Computed values

Task: estimate the DFT-PBEsol result for a (1 0 1) slab of Mo4BSi (space group P4/mcc, no. 124) (3.7 Å thick film).
Answer: E_vac − EF 4.18 eV

Q: What does DFT-PBEsol give for a (0 0 1) slab of scheelite-type neodymium arsenate (5.7 Å thick film)?
A: The E_vac − E_VBM is 5.74 eV.

Task: estimate the AM05 result for a neutral silver-on-platinum antisite defect in PtAgCu3 intermetallic (space group I4mm, no. 107) (25-atom simulation cell, with respect to the elemental phases) (remark: doubtful: it includes the strain energy of another functional's geometry).
Answer: ΔEf 0.18 eV

Task: estimate the DFT-HSE06 result for a fluorine dopant on an oxygen site (site 1 of 3) in YIrO5 (yttrium iridium oxide) (space group C2/c, no. 15) (1-in-20 replacement) (remark: doubtful: it includes the strain energy of another functional's geometry).
Answer: energy of substitution -1.76 eV

Q: What does DFT-r2SCAN give for a neutral Cu-on-Te antisite (3-fold site) in SrScCuTe3 (space group Cmcm) (36-atom cell)?
A: The average outward movement of the atoms coordinating the defect site is -0.102 Å and the max. displacement of host atoms is 1.229 Å.

Q: What does DFT-PBEsol give for the neutral aluminum vacancy in Ga5Al2As7 (gallium aluminum arsenide) (space group Imm2, no. 44) (28 atoms per supercell) (remark: doubtful)?
A: The total magnetization of the cell is 0.168 μ_B and the max. atomic spin moment ms is 0.031 μ_B.

Q: What does DFT-PBEsol give for SrBiBS4 (space group C2/m, no. 12) (remark: without LO-TO splitting)?
A: The top zone-centre optical mode is 893 1/cm.

Task: estimate the DFT-PBEsol result for a neutral bismuth-on-strontium antisite defect in Sr4Au3Bi intermetallic (space group I4/mmm, no. 139) (32-atom simulation cell, with respect to the elemental phases) (remark: doubtful).
Answer: ΔEf 1.11 eV

Task: estimate the DFT-PBEsol result for Na2PdZnO4 (sodium palladium zinc oxide) (space group P2/m, no. 10).
Answer: formation energy per atom -1.24 eV atom⁻¹

Task: estimate the DFT-r2SCAN result for VAu intermetallic (space group P4/nmm, no. 129).
Answer: N(E) within ~0.4 eV of EF 1.037 states/eV per atom

Task: estimate the TM result for the neutral molybdenum vacancy in Ba2MoO4 (barium molybdenum oxide) (space group I4/mmm, no. 139) (35-atom simulation cell, with respect to the elemental phases) (remark: doubtful: it includes the strain energy of another functional's geometry).
Answer: ΔEf 1.35 eV

Task: estimate the r2SCAN+SOC result for VMoIr6 intermetallic (space group P-6m2, no. 187).
Answer: formation energy per atom -0.45 eV atom⁻¹

Task: estimate the DFT (LDA) result for Pd4AuCu intermetallic (space group P4/mmm, no. 123).
Answer: N(E) within ~0.2 eV of EF 1.352 states/eV per atom

Q: What does vdW-DF-cx give for KNa2Au3P2 (potassium sodium gold phosphide) (space group R-3m, no. 166)?
A: The average electron effective mass is 0.24 mₑ.

Q: What does DFT-PBEsol give for Fe4Pt3Pd2 intermetallic (space group C2/m, no. 12)?
A: The lowest optical-branch frequency at the BZ center (negative for an imaginary mode) is 71.28 1/cm.

Task: estimate the BEEF-vdW result for a (10-11) slab of Pt3Zn2 intermetallic (space group R-3m, no. 166) (7.3 Å thick film) (remark: doubtful: it includes the strain energy of another functional's geometry).
Answer: E_surf 1.51 J/m²

Q: What does DFT-PBEsol give for Sc5SbP3Se (space group Cm, no. 8)?
A: The cell volume per atom is 19.7 Å3/atom.

Q: What does r2SCAN+D3(BJ) give for a free-standing 2D crystal of ScOI (scandium oxyiodide) (space group C2/m, no. 12) (number of layers: 1)?
A: The cleavage energy Ecl is 0.23 J/m².

Task: estimate the DFT-r2SCAN result for a (1 1 0) slab of V2RhPd2 intermetallic (space group I4/mmm, no. 139) (7.6 Å thick film).
Answer: N(E) within ~0.2 eV of EF 1.059 states/eV per atom

Task: estimate the DFT-PBEsol result for a hafnium dopant on an antimony site in Rb3SbF6 (space group R3, no. 146) (1-in-4 replacement).
Answer: a-axis lattice constant 6.767 Å, c lattice constant 15.88 Å, mean dopant-site bond length (CN = 6) 2.009 Å and per-atom volume change ΔV/V0 0.594 %

Task: estimate the DFT-PBEsol result for HgGa2Se2Te2 (space group C2, no. 5).
Answer: calculated largest eigenvalue gap in the neighborhood of the Fermi level 0.613 eV and calculated HOMO-LUMO energy gap ΔEHL 0.613 eV

Q: What does optPBE-vdW give for a neutral F vacancy in BaBe2ZnB2O6F2 (space group P-3) (42-atom cell, from the pure elements) (remark: doubtful: it includes the strain energy of another functional's geometry)?
A: The ΔEf is 6.75 eV.

Q: What does OFR2 give for Zr6PtPd intermetallic (space group Pm-3, no. 200)?
A: The N(E) within ~0.4 eV of EF is 1.126 states/eV per atom.

Q: What does DFT-HSE06 give for a cobalt dopant on a copper site (4-fold site) in Ca2MgCu3As4 (calcium magnesium copper arsenide) (space group C222, no. 21) (1-in-9 replacement)?
A: The N(E) within ~0.4 eV of EF is 0.090 states/eV per atom, the spin polarisation near the Fermi level is -6.55 %, the total magnetization of the cell is 1.984 μ_B and the max. atomic spin moment ms is 1.907 μ_B.

Q: What does DFT-HSE06 give for a (1 1 0) slab of Pt2Au intermetallic (space group I4/mmm, no. 139) (9.9 Å thick film)?
A: The calculated energy band gap is 0.00 eV.

Q: What does BLYP give for a (1 0 0) slab of Rh5Pt2 intermetallic (space group I4/mmm, no. 139) (4.0 Å thick film)?
A: The E_vac − EF is 4.15 eV.

Q: What does DFT-r2SCAN give for Ti3NbC2N2 (space group R3m)?
A: The N(E) within ~0.4 eV of EF is 0.362 states/eV per atom.

Task: estimate the DFT-PBEsol result for Ta substituting for U in U3Sb4 (space group I-43d) (1 in 12).
Answer: a-axis lattice constant 8.906 Å, mean dopant-site bond length (CN = 8) 2.972 Å and per-atom volume change ΔV/V0 -1.487 %

Q: What does DFT-r2SCAN give for a platinum dopant on a germanium site in Heusler FeCo2Ge (25% Pt doping)?
A: The N(E) within ~0.4 eV of EF is 0.458 states/eV per atom, the spin polarisation near the Fermi level is -27.09 %, the total magnetization of the cell is 24.09 μ_B and the max. atomic spin moment ms is 3.134 μ_B.

Task: estimate the DFT-r2SCAN result for a phosphorus dopant on a carbon site (next to 3 Ta and 3 Ti) in TaTi2C3 (tantalum titanium carbide) (space group P-3m1, no. 164) (1-in-12 replacement).
Answer: N(E) within ~0.4 eV of EF 0.247 states/eV per atom

Q: What does rVV10 give for a chlorine dopant on a selenium site (site 4 of 7) in Hf3Ta2S3Se7 (space group P3m1, no. 156) (1-in-21 replacement)?
A: The N(E) within ~0.4 eV of EF is 0.384 states/eV per atom.

Task: estimate the DFT-PBEsol result for a (1 0 0) slab of Pd2Ni intermetallic (space group I4/mmm, no. 139) (6.8 Å thick film).
Answer: E_surf 2.13 J/m²